formula  symmetry  theory  result
NbNiSi2  P4/nmm  DFT-PBEsol  elastic constant C13 126.6 GPa; elastic constant C33 277.5 GPa; elastic constant C44 145.9 GPa; largest spin moment on one atom 0.119 μB; Poisson's ratio (Hill average) 0.242; longitudinal speed of sound in a polycrystal 7.302 km/s
SrPtGa2  R-3m  DFT-PBEsol  elastic constant C13 30.73 GPa; elastic constant C33 85.58 GPa; elastic constant C44 26.61 GPa; Drude plasma energy (mean over directions) 5.017 eV; Drude plasma energy (in the basal plane) 5.850 eV; Drude plasma energy (along c) 2.657 eV
Ca3Se2Te  P-3m1  DFT-PBEsol  elastic constant C13 31.87 GPa; elastic constant C33 79.44 GPa; elastic constant C44 38.59 GPa; Poisson's ratio (Hill average) 0.232; longitudinal speed of sound in a polycrystal 4.648 km/s; transverse speed of sound in a polycrystal 2.746 km/s
ScGa4AlN6  P3m1  DFT-PBEsol  elastic constant C13 102.7 GPa; elastic constant C33 333.7 GPa; elastic constant C44 63.61 GPa; Poisson's ratio (Hill average) 0.296; longitudinal speed of sound in a polycrystal 7.546 km/s; transverse speed of sound in a polycrystal 4.065 km/s
MgZr2Al  P4/mmm  BEEF-vdW  elastic constant C13 50.32 GPa; elastic constant C33 125.5 GPa; elastic constant C44 62.57 GPa; Poisson's ratio (Hill average) 0.278; longitudinal speed of sound in a polycrystal 5.393 km/s; transverse speed of sound in a polycrystal 2.991 km/s
Ag3Al  P-6m2  DFT-PBEsol  elastic constant C13 84.51 GPa; elastic constant C33 192.5 GPa; elastic constant C44 37.36 GPa; Poisson's ratio (Hill average) 0.344; longitudinal speed of sound in a polycrystal 4.321 km/s; transverse speed of sound in a polycrystal 2.108 km/s
NbNi2Cu  P4/mmm  DFT-HSE06  elastic constant C13 167.7 GPa; elastic constant C33 241.4 GPa; elastic constant C44 89.77 GPa; Poisson's ratio (Hill average) 0.385; longitudinal speed of sound in a polycrystal 5.264 km/s; transverse speed of sound in a polycrystal 2.277 km/s
Li2BaTe2  P-3m1  DFT-PBEsol  elastic constant C13 19.09 GPa; elastic constant C33 56.39 GPa; elastic constant C44 19.12 GPa; Poisson's ratio (Hill average) 0.249; longitudinal speed of sound in a polycrystal 3.409 km/s; transverse speed of sound in a polycrystal 1.971 km/s
AgCuZnSiS4  I-4  HSE03+SOC  elastic constant C13 58.31 GPa; elastic constant C33 95.97 GPa; elastic constant C44 36.24 GPa; Poisson's ratio (Hill average) 0.326; longitudinal speed of sound in a polycrystal 5.131 km/s; transverse speed of sound in a polycrystal 2.609 km/s
YNiP2  I-4m2  DFT-HSE06  elastic constant C13 74.39 GPa; elastic constant C33 234.2 GPa; elastic constant C44 103.8 GPa; Poisson's ratio (Hill average) 0.219; longitudinal speed of sound in a polycrystal 6.816 km/s; transverse speed of sound in a polycrystal 4.088 km/s
PtAg3  P4/mmm  DFT-r2SCAN  elastic constant C13 117.1 GPa; elastic constant C33 157.8 GPa; elastic constant C44 53.00 GPa; Poisson's ratio (Hill average) 0.370; longitudinal speed of sound in a polycrystal 3.784 km/s; transverse speed of sound in a polycrystal 1.719 km/s
Na2CdGeSe4  I-42m  DFT-PBEsol  elastic constant C13 13.87 GPa; elastic constant C33 83.00 GPa; elastic constant C44 8.99 GPa; Poisson's ratio (Hill average) 0.319; longitudinal speed of sound in a polycrystal 3.049 km/s; transverse speed of sound in a polycrystal 1.572 km/s
AlGaSe5  I-4  vdW-DF-C09  elastic constant C13 14.28 GPa; elastic constant C33 99.71 GPa; elastic constant C44 20.22 GPa; Poisson's ratio (Hill average) 0.188; longitudinal speed of sound in a polycrystal 3.630 km/s; transverse speed of sound in a polycrystal 2.249 km/s
Ca2MgSe3  P-3m1  DFT-PBEsol  elastic constant C13 35.65 GPa; elastic constant C33 97.88 GPa; elastic constant C44 39.95 GPa; Poisson's ratio (Hill average) 0.241; longitudinal speed of sound in a polycrystal 5.063 km/s; transverse speed of sound in a polycrystal 2.956 km/s
AgZrSe2  P-3m1  DFT-PBEsol  elastic constant C13 71.25 GPa; elastic constant C33 126.9 GPa; elastic constant C44 24.50 GPa; Drude plasma energy (mean over directions) 3.914 eV; Drude plasma energy (in the basal plane) 4.601 eV; Drude plasma energy (along c) 1.903 eV
KScTe2  P63/mmc  DFT-PBEsol  elastic constant C13 19.74 GPa; elastic constant C33 56.95 GPa; elastic constant C44 19.88 GPa; Poisson's ratio (Hill average) 0.255; longitudinal speed of sound in a polycrystal 3.612 km/s; transverse speed of sound in a polycrystal 2.073 km/s
ordered In0.2Ga0.6Al0.2N  R3m  DFT-PBEsol  elastic constant C13 87.90 GPa; elastic constant C33 374.4 GPa; elastic constant C44 73.82 GPa; Poisson's ratio (Hill average) 0.282; Vickers hardness (empirical estimate) 13.54 GPa; longitudinal speed of sound in a polycrystal 7.108 km/s
FrAlTe2  P63/mmc  DFT-PBEsol  elastic constant C13 18.70 GPa; elastic constant C33 70.36 GPa; elastic constant C44 16.40 GPa; Poisson's ratio (Hill average) 0.282; longitudinal speed of sound in a polycrystal 2.997 km/s; transverse speed of sound in a polycrystal 1.650 km/s
NaAgPtH6  P312  DFT-PBEsol  elastic constant C13 10.60 GPa; elastic constant C33 29.45 GPa; elastic constant C44 3.40 GPa; Poisson's ratio (Hill average) 0.380
Cd6ZnS7  R3m  DFT-PBEsol  elastic constant C13 45.10 GPa; elastic constant C33 104.8 GPa; elastic constant C44 16.18 GPa; Poisson's ratio (Hill average) 0.364; longitudinal speed of sound in a polycrystal 4.283 km/s; transverse speed of sound in a polycrystal 1.978 km/s
GaAl2BN4  I-4  DFT-PBEsol  elastic constant C13 175.4 GPa; elastic constant C33 336.3 GPa; elastic constant C44 202.0 GPa; Poisson's ratio (Hill average) 0.241; Vickers hardness (empirical estimate) 21.82 GPa; longitudinal speed of sound in a polycrystal 10.02 km/s
YScCd  I4mm  DFT-PBEsol  elastic constant C13 55.88 GPa; elastic constant C33 66.97 GPa; elastic constant C44 38.08 GPa; Drude plasma energy (mean over directions) 2.931 eV; Drude plasma energy (in the basal plane) 3.289 eV; Drude plasma energy (along c) 2.032 eV
ordered Cs0.5Na0.5MgSb  P-3m1  DFT-PBEsol  elastic constant C13 9.96 GPa; elastic constant C33 35.35 GPa; elastic constant C44 13.93 GPa; Poisson's ratio (Hill average) 0.232; longitudinal speed of sound in a polycrystal 3.401 km/s; transverse speed of sound in a polycrystal 2.009 km/s
In2Al5P3As4  R3m  DFT-PBEsol  elastic constant C13 39.37 GPa; elastic constant C33 140.2 GPa; elastic constant C44 32.29 GPa; Poisson's ratio (Hill average) 0.280; Vickers hardness (empirical estimate) 5.637 GPa; longitudinal speed of sound in a polycrystal 5.613 km/s
Au3Zn  P4/mmm  DFT-PBEsol  elastic constant C13 155.3 GPa; elastic constant C33 163.8 GPa; elastic constant C44 45.56 GPa; Drude plasma energy (mean over directions) 8.496 eV; Drude plasma energy (in the basal plane) 8.509 eV; Drude plasma energy (along c) 8.471 eV
Pb2CdS2Se  P-3m1  DFT-PBEsol  elastic constant C13 50.91 GPa; elastic constant C33 91.35 GPa; elastic constant C44 33.09 GPa; Poisson's ratio (Hill average) 0.329; longitudinal speed of sound in a polycrystal 3.595 km/s; transverse speed of sound in a polycrystal 1.816 km/s
Pb2FeO2F2  I4/mmm  DFT-PBEsol  elastic constant C13 75.88 GPa; elastic constant C33 148.2 GPa; elastic constant C44 32.98 GPa; largest spin moment on one atom 2.768 μB; Poisson's ratio (Hill average) 0.336; longitudinal speed of sound in a polycrystal 4.045 km/s
KIrS2  P-3m1  DFT-PBEsol  elastic constant C13 39.67 GPa; elastic constant C33 112.4 GPa; elastic constant C44 31.50 GPa; Poisson's ratio (Hill average) 0.273; longitudinal speed of sound in a polycrystal 4.654 km/s; transverse speed of sound in a polycrystal 2.599 km/s
FrScO2  I-42d  DFT-PBEsol  elastic constant C13 41.76 GPa; elastic constant C33 56.91 GPa; elastic constant C44 10.64 GPa; Poisson's ratio (Hill average) 0.370; longitudinal speed of sound in a polycrystal 3.435 km/s; transverse speed of sound in a polycrystal 1.558 km/s
Lu6CoO12  R-3  DFT-PBEsol  elastic constant C13 105.1 GPa; elastic constant C33 274.4 GPa; elastic constant C44 65.26 GPa; largest spin moment on one atom 1.408 μB; Poisson's ratio (Hill average) 0.327; longitudinal speed of sound in a polycrystal 5.205 km/s
Sc3GaAl2N6  P-3m1  DFT-PBEsol  elastic constant C13 98.68 GPa; elastic constant C33 481.4 GPa; elastic constant C44 118.4 GPa; Poisson's ratio (Hill average) 0.246; longitudinal speed of sound in a polycrystal 9.318 km/s; transverse speed of sound in a polycrystal 5.410 km/s
Ti2PtPd  P4/mmm  DFT-PBEsol  elastic constant C13 152.8 GPa; elastic constant C33 321.6 GPa; elastic constant C44 103.8 GPa; Drude plasma energy (mean over directions) 5.907 eV; Drude plasma energy (in the basal plane) 5.585 eV; Drude plasma energy (along c) 6.504 eV